DFT results

- nickel monosilicide [Pnma], Pt on one Ni site paired with O displaced from the center of a second, vacant Ni site, MnP type structure, 96-site supercell, 3.63 Å apart, on lattice sites 2.69 Å apart, sharing no host neighbours, O beside 3 Si: r²SCAN shortest O-Si distance 1.74 Å, displacement of O off the lattice site 1.14 Å